compound, symmetry, system, theory, remark, result
Ca2ZrTiSi2O10, P-1, "F on O's site, site 2i at 0.39 0.24 0.57", r2SCAN with HSE06 band edges, further charges may be stable, number of unpaired electrons in the +1 charge state 0.00; number of unpaired electrons in the 0 charge state 1
CaGa2Se4, "I422, #97", vacancy on the Ca sublattice (V_Ca), r2SCAN+rVV10 with HSE06 band edges, -, number of unpaired electrons in the 0 charge state 0.00; number of unpaired electrons in the -1 charge state 1; number of unpaired electrons in the -2 charge state 0.00
Ba2LaTaO6, "C2/m, #12", antisite Ba on the La sublattice (Ba_La), r2SCAN with HSE06 band edges, -, number of unpaired electrons in the +1 charge state 0.00; number of unpaired electrons in the 0 charge state 1; number of unpaired electrons in the -1 charge state 0.00
CdGeN2, "I-42d, #122", interstitial N (N_i), r2SCAN with HSE06 band edges, further charges may be stable, number of unpaired electrons in the +3 charge state 0.00; number of unpaired electrons in the +2 charge state 1; number of unpaired electrons in the +1 charge state 2; number of unpaired electrons in the 0 charge state 1